Task: estimate the PBE result for La2ZnMo3O10 [I-4m2].
Answer: density 6.264 g/cm³, mean distance to the nearest neighbour 2.043 Å, lattice constant a 3.974 Å, lattice constant c 26.55 Å and mean distance from the Mo site to its first shell of neighbours 1.984 Å

Q: What does PBEsol give for Cd4SeTe3 [Pmm2]?
A: The density is 5.780 g/cm³, the mean distance to the nearest neighbour is 2.729 Å, the lattice constant a is 4.530 Å, the lattice constant b is 9.064 Å, the lattice constant c is 6.377 Å and the shortest distance from Cd to another atom is 2.654 Å.

Q: What does PBE give for ScB5P [P4mm]?
A: The density of states within about 0.2 eV of the Fermi level is 0.315 states/eV per atom.

Q: What does MACE-MPA-0 (machine-learned potential) give for TaNiSi4 [R-3m] (remark: without LO-TO splitting)?
A: The top optical phonon is 381 cm-1.

Task: estimate the PBE0@PBE result for an atomically thin sheet of Bi2In2SeTe5.
Answer: calculated band gap 1.78 eV

Q: What does PBE give for Mg5ZnSe6 [R3]?
A: The lowest optical phonon at the zone centre (negative if imaginary) is 55.96 cm⁻¹.

Task: estimate the PBEsol result for Sr2ZrFeO6 [Fm-3m] (-0.8% uniaxial strain parallel to [110]).
Answer: net moment 0.20 μB/atom

Q: What does PBE give for SrCo3Ni2Sn [P63/mmc]?
A: The volume is 15.2 Å³/atom.